{"formula": "Sr4BiAsI2", "sg": "P2/m", "xc": "r2SCAN+rVV10", "energy of formation [eV/atom]": -1.6}
{"formula": "C14H14O4", "sg": "P-1", "xc": "r2SCAN+rVV10", "energy of formation [eV/atom]": -0.3}
{"formula": "HgZnS4C4N4", "sg": "I-4", "xc": "r2SCAN", "energy of formation [eV/atom]": 0.1}
{"formula": "Ir12Sc2B7", "sg": "P-6", "xc": "r2SCAN", "energy of formation [eV/atom]": -0.4}
{"formula": "Au3Bi4", "sg": "C2/m", "xc": "r2SCAN+rVV10", "energy of formation [eV/atom]": 0.0}
{"formula": "ZnRhHfMg", "sg": "F-43m", "xc": "r2SCAN", "energy of formation [eV/atom]": -0.5}
{"formula": "Ca2AlGe", "sg": "Amm2", "xc": "r2SCAN", "energy of formation [eV/atom]": -0.6}
{"formula": "Np2AsSe", "sg": "P4/mmm", "xc": "r2SCAN", "energy of formation [eV/atom]": -1.6}
{"formula": "Fe4MoMg", "sg": "F-43m", "xc": "r2SCAN", "energy of formation [eV/atom]": 0.2}
{"formula": "NpCl4", "sg": "C2/m", "xc": "r2SCAN+rVV10", "energy of formation [eV/atom]": -2.2, "lab value": "NpCl4 (tetragonal, I41/amd): formation enthalpy = -992 kJ/mol, or -2.06 eV/atom (298 K)"}
{"formula": "Ac2YTl3Te6", "sg": "C2/m", "xc": "r2SCAN+rVV10", "energy of formation [eV/atom]": -1.3}
{"formula": "Sc4NiIr2", "sg": "R-3m", "xc": "r2SCAN", "energy of formation [eV/atom]": -0.8}
{"formula": "Sn2Ni4Sc3Si2", "sg": "Immm", "xc": "r2SCAN", "energy of formation [eV/atom]": -0.7}
{"formula": "In3Ca5", "sg": "I4/mcm", "xc": "r2SCAN", "energy of formation [eV/atom]": -0.5}
{"formula": "YPd6O8", "sg": "Fm-3m", "xc": "r2SCAN", "energy of formation [eV/atom]": -1.1}
{"formula": "GaCoFeNb", "sg": "F-43m", "xc": "r2SCAN", "energy of formation [eV/atom]": -0.2}